First-principles data

According to r2SCAN+rVV10, atomic F adsorbed on amorphous SiO2 with 4.1 Si-CH3 per nm² (coverage of 0.69 × 10¹⁴ cm⁻²) (remark: one small patch, and a learned potential made the glass; at best metastable, as a reacted form is lower in r2SCAN+rVV10) has a surface preparation energy (distortion to the adsorption geometry) of 3.76 eV, an E$_{int}$ between the deformed adsorbate and surface of -5.50 eV, an E$_{ads}$,nl (nonlocal dispersion part of the adsorption energy) of -0.04 eV, a change in zero-point energy upon adsorption of 0.07 eV and a maximum harmonic frequency of the adsorbate of 857 1/cm.